Calculated properties

At the DFT-HSE06 level, BiAsS (Pnma, orthorhombic) shows a density of states N(E) averaged over approximately E_F ± 0.4 eV of 0.042 states/eV per atom.
At the DFT-PBEsol level, intermetallic Ti2WMoCo8 (P3m1, trigonal) (P = 6 GPa) shows a density of states N(E) averaged over approximately E_F ± 0.4 eV of 1.408 states/eV per atom, a spin polarisation near the Fermi level of -10.03 % and a max. atomic spin moment m_s of 0.675 μB.
According to DFT-PBEsol, intermetallic Ni2Cu7Sn3 (P3m1, trigonal) has a density of states N(E) averaged over approximately E_F ± 0.4 eV of 0.320 states/eV per atom.
At the DFT-r2SCAN level, Hf3Ru2Ni (I4/mmm) (I4/mmm order with 67% unlike pairs) shows a density of states N(E) averaged over approximately E_F ± 0.4 eV of 0.603 states/eV per atom and a total-energy difference E − E(ordered P4/mmm) of 15.40 meV per atom.
According to DFT-r2SCAN, Hf6MnAsP (P-6) (spins alternating (10-10) planes) has a density of states N(E) averaged over approximately E_F ± 0.4 eV of 0.605 states/eV per atom.
According to DFT-r2SCAN, intermetallic Ag9InSn2 (P-6m2, hexagonal) has a density of states N(E) averaged over approximately E_F ± 0.4 eV of 0.282 states/eV per atom.
At the MS0 level, C12H8N2Te4 (P-1, triclinic) (biaxial ε_∥ = +2%, (001) plane) shows a density of states N(E) averaged over approximately E_F ± 0.4 eV of 0.079 states/eV per atom.
At the DFT-PBEsol level, the hafnium tantalum titanium oxide HfTa2TiO8 (P2/m, monoclinic) (P = 7.5 GPa) shows a density of states N(E) averaged over approximately E_F ± 0.4 eV of 0.400 states/eV per atom, a spin polarisation near the Fermi level of 32.32 % and a max. atomic spin moment m_s of 0.656 μB.
At the SOGGA level, the cobalt nickel boride CoNi7B4 (Amm2, orthorhombic) (uniaxial strain ∥ [001]: -1%) shows a density of states N(E) averaged over approximately E_F ± 0.4 eV of 0.702 states/eV per atom, a spin polarisation near the Fermi level of -7.82 % and a max. atomic spin moment m_s of 0.552 μB.
According to DFT-r2SCAN, Sn2CdPbTeSe3 (Fmmm, orthorhombic) (remark: doubtful) has a density of states N(E) averaged over approximately E_F ± 0.4 eV of 0.090 states/eV per atom.
According to r²SCAN+D3(BJ), intermetallic Au2SnBi (P-6m2, hexagonal) (P-6m2 configuration, 100% heteroatomic pairs) has a density of states N(E) averaged over approximately E_F ± 0.4 eV of 0.394 states/eV per atom.
According to r²SCAN+D3(BJ), the tantalum selenide TaSe5 (Cmcm, orthorhombic) (biaxial ε_∥ = -0.5%, (100) plane) has a density of states N(E) averaged over approximately E_F ± 0.4 eV of 0.337 states/eV per atom, an E(ε) − E(0) of 0.228 meV per atom and an average in-plane stress (tensile positive) of -0.327 GPa.